Formula, Space group, Functional, Calculated direct band gap [eV]
tetragonal BaScO₂F, P4/mmm, WC, 3.346
trigonal Pb₂MgI₆, P3̄1m, SCAN+rVV10, 2.757